Calculated properties

compound & symmetry & functional & result \\
\hline
Cl$_9$Mn$_2$SnTl$_3$ & #164 & r²SCAN+U+rVV10 & nearest neighbours (Mn–Cl) 2.46 Å; nearest neighbours (Sn–Cl) 2.75 Å; nearest neighbours (Tl–Cl) 3.35 Å \\
Ge$_2$HfSc & #38 & r²SCAN & nearest neighbours (Ge–Ge) 2.67 Å; nearest neighbours (Sc–Ge) 2.70 Å; nearest neighbours (Hf–Ge) 2.73 Å \\
CN$_3$Ta$_4$ & #221 & r²SCAN & nearest neighbours (Ta–C) 2.21 Å; nearest neighbours (Ta–N) 2.21 Å \\
At$_2$O$_{15}$S$_4$ & #1 & r²SCAN+rVV10 & nearest neighbours (S–O) 1.42 Å; nearest neighbours (At–O) 2.12 Å \\